| compound | space group | theory | minimum direct G0W0 band gap (r2SCAN starting point) [eV] | energy difference between the lowest direct and fundamental quasiparticle gaps (G₀W₀, r²SCAN starting point) [eV] |
|---|---|---|---|---|
| CsTaS<sub>4</sub> | P2<sub>1</sub> | G0W0 from r2SCAN | 2.17 | 0.12 |